DFT results

TiPd$_{2}$Cd (space group #123); DFT (PBEsol); average DOS within approximately ±0.2 eV of the Fermi level: 0.828 states/eV per atom; mean magnitude of the group velocity on the Fermi surface: 3.223 10⁵ m/s